Crystal & Case & Functional & d(Ru–O) at the transition state for the bond being cleaved [angstrom] & Rigid-slab imaginary frequency at the first-order saddle point, given as a positive number [cm-1] & Q$_{ads}$^TS (Bader, net) [e] & ZPE(TS) − ZPE(reactant state) [eV] \\
\hline
the reaction Ru(dmbd)(CO)3* → Ru(dmbd)(CO)2* + CO* on Ru(0001) precovered with 7.5 O per nm² & 1.59 nm² cell, dmbd: 2,3-dimethylbutadiene & rev-vdW-DF2 & 3.25 & 68 & -0.55 & -0.03 \\